Calculated properties

[B2GP-PLYP-D3(BJ)//ωB97X-D3(BJ)] gas-phase ion-pair formation e⁻ + SnH3(tBu) → SnH3⁻ + tBu⁺ + e⁻ (remark: not checked against measurements): thermochemical onset at 0 K = 7.43 eV
[r2SCAN-D4//ωB97X-D3(BJ)] electron-induced loss of a singly charged fluorine cation from gas-phase SnFI leaving neutral SnI and 2 free electrons (remark: not checked against measurements): thermochemical onset at 0 K = 22.51 eV
[CCSD(T)//ωB97X-D3(BJ)] dissociative electron capture by gaseous TaCl₂Br₂ to give TaCl₂Br + Br⁻ (remark: not checked against measurements; a ground state's spin is unsure): thermochemical onset at 0 K = 0.48 eV
[PBE0-D3(BJ)//ωB97X-D3(BJ)] electron-impact fragmentation of RuOI gas into the cation RuI⁺ and the atomic anion O⁻ (remark: not checked against measurements; a ground state's spin is unsure): thermochemical onset at 0 K = 11.02 eV
[PBE0-D3(BJ)//ωB97X-D3(BJ)] dissociative electron attachment to gas-phase TiF₂(OH)₂ yielding TiF(OH)₂⁻ + F (remark: not checked against measurements): thermochemical onset at 0 K = 5.34 eV
[PBE0-D3(BJ)//ωB97X-D3(BJ)] gas-phase EI fragmentation of Cu(allyl) giving [allyl]⁺ + Cu + 2e⁻ (remark: not checked against measurements): thermochemical onset at 0 K = 9.85 eV
[ωB97M-V//ωB97X-D3(BJ)] the gas-phase ion-pair formation e⁻ + Pt(CO)2(CNMe) → Pt(CO)(CNMe)⁻ + CO⁺ + e⁻, CNMe: methyl isocyanide (remark: not checked against measurements): thermochemical onset at 0 K = 14.51 eV
[CCSD(T)//ωB97X-D3(BJ)] CCl⁺ + Cl + 2e⁻ channel in electron ionization of gaseous CCl₂: thermochemical onset at 0 K = 12.05 eV
[r2SCAN-D4//ωB97X-D3(BJ)] gas-phase dissociative electron attachment e⁻ + AlMeCl2 → AlCl2⁻ + CH3 (remark: not checked against measurements): thermochemical onset at 0 K = 1.20 eV
[B2GP-PLYP-D3(BJ)//ωB97X-D3(BJ)] the gas-phase ion-pair formation e⁻ + Mg(EtCp)2 → Mg(EtCp)⁺ + EtCp⁻ + e⁻ (remark: not checked against measurements): thermochemical onset at 0 K = 8.16 eV
[r2SCAN-D4//ωB97X-D3(BJ)] gas-phase dissociative ionization e⁻ + C6H5F → Ph + F⁺ + 2 e⁻, parent molecule: fluorobenzene: thermochemical onset at 0 K = 22.84 eV
[r2SCAN-D4//ωB97X-D3(BJ)] gas-phase dissociative electron attachment e⁻ + nPrCHO → CH2CH2CHO + CH3⁻, parent molecule: butanal (remark: not checked against measurements): thermochemical onset at 0 K = 3.52 eV
[B2GP-PLYP-D3(BJ)//ωB97X-D3(BJ)] electron-impact fragmentation of GeHFCl₂ gas into the cation GeFCl₂⁺ and the atomic anion H⁻ (remark: not checked against measurements): thermochemical onset at 0 K = 11.70 eV
[PBE0-D3(BJ)//ωB97X-D3(BJ)] gas-phase dissociative electron attachment e⁻ + MoCl3(PMe3) → MoCl3⁻ + PMe3 (remark: not checked against measurements; a ground state's spin is unsure): thermochemical onset at 0 K = -0.83 eV
[r2SCAN-D4//ωB97X-D3(BJ)] gas-phase ion-pair formation e⁻ + HfCp2Cl → HfCpCl⁺ + Cp⁻ + e⁻ (remark: not checked against measurements): thermochemical onset at 0 K = 9.24 eV
[ωB97M-V//ωB97X-D3(BJ)] gas-phase dissociative ionization e⁻ + Nb(NtBu)(NEt2)2 → Nb(NEt2)2⁺ (rearranged) + NtBu + 2 e⁻ (remark: not checked against measurements): thermochemical onset at 0 K = 10.82 eV
[r2SCAN-D4//ωB97X-D3(BJ)] gas-phase dissociative electron attachment e⁻ + Hguan → CH3CHNHC(N(CH3)2)NCH(CH3)2 + CH3⁻, parent molecule: N,N'-diisopropyl-N'',N''-dimethylguanidine (remark: not checked against measurements): thermochemical onset at 0 K = 3.22 eV
[B2GP-PLYP-D3(BJ)//ωB97X-D3(BJ)] gas-phase dissociative ionization e⁻ + ZrCl2(NMe2)2 → ZrCl(NMe2)2 + Cl⁺ + 2 e⁻ (remark: not checked against measurements): thermochemical onset at 0 K = 18.16 eV
[PBE0-D3(BJ)//ωB97X-D3(BJ)] the gas-phase dissociative ionization e⁻ + WOF → WO⁺ + F + 2 e⁻ (remark: not checked against measurements): thermochemical onset at 0 K = 13.72 eV
[PBE0-D3(BJ)//ωB97X-D3(BJ)] the gas-phase ion-pair formation e⁻ + MoCp(allyl)(CO) → MoCp(CO)⁺ + allyl⁻ + e⁻ (remark: not checked against measurements; a ground state's spin is unsure): thermochemical onset at 0 K = 9.32 eV
[CCSD(T)//ωB97X-D3(BJ)] gas-phase dissociative ionization e⁻ + In(OMe) → In + OCH3⁺ (rearranged) + 2 e⁻ (remark: not checked against measurements): thermochemical onset at 0 K = 10.61 eV
[PBE0-D3(BJ)//ωB97X-D3(BJ)] Ga(NCO)₂⁺ + NCO⁻ channel in the electron-impact ion-pair dissociation of gas-phase Ga(NCO)₃ (remark: not checked against measurements): thermochemical onset at 0 K = 8.77 eV
[r2SCAN-D4//ωB97X-D3(BJ)] gas-phase ion-pair formation e⁻ + SbHMe2 → SbMe2⁺ + H⁻ + e⁻ (remark: not checked against measurements): thermochemical onset at 0 K = 9.66 eV
[CCSD(T)//ωB97X-D3(BJ)] dissociative electron capture by gaseous CH₂ClBr to give CH₂Cl + Br⁻ (remark: not checked against measurements): thermochemical onset at 0 K = -0.57 eV
[ωB97M-V//ωB97X-D3(BJ)] electron-impact fragmentation of CrCl₄ gas into the cation CrCl₃⁺ and the atomic anion Cl⁻ (remark: not checked against measurements): thermochemical onset at 0 K = 9.13 eV
[CCSD(T)//ωB97X-D3(BJ)] gas-phase dissociative ionization e⁻ + TeMeBr → TeMe⁺ + Br + 2 e⁻ (remark: not checked against measurements): thermochemical onset at 0 K = 10.45 eV
[CCSD(T)//ωB97X-D3(BJ)] gas-phase negative-ion formation process BCl + e⁻ → Cl + B⁻ (remark: not checked against measurements): thermochemical onset at 0 K = 4.95 eV
[ωB97M-V//ωB97X-D3(BJ)] the gas-phase dissociative electron attachment e⁻ + Ru(EtCp)Me(CO) → Ru(EtCp)Me⁻ + CO (remark: not checked against measurements; far from the other functionals; a ground state's spin is unsure): thermochemical onset at 0 K = 1.39 eV
[PBE0-D3(BJ)//ωB97X-D3(BJ)] electron-capture-induced dissociation of vapor-phase W(C₆H₆) into C₆H₆ and W⁻ (remark: not checked against measurements; a ground state's spin is unsure): thermochemical onset at 0 K = 1.18 eV
[PBE0-D3(BJ)//ωB97X-D3(BJ)] gas-phase dissociative electron attachment e⁻ + Zr(MeCp) → Zr + MeCp⁻ (remark: not checked against measurements; a ground state's spin is unsure; an atom's spin-orbit lowering may be too small): thermochemical onset at 0 K = 2.80 eV
[CCSD(T)//ωB97X-D3(BJ)] gas-phase ion-pair formation e⁻ + SbCl2(NHMe) → SbCl2⁻ + NHMe⁺ (rearranged) + e⁻ (remark: not checked against measurements; a ground state's spin is unsure): thermochemical onset at 0 K = 6.76 eV
[B2GP-PLYP-D3(BJ)//ωB97X-D3(BJ)] gas-phase dissociative ionization e⁻ + BMe2F → BMe2⁺ + F + 2 e⁻ (remark: not checked against measurements): thermochemical onset at 0 K = 13.24 eV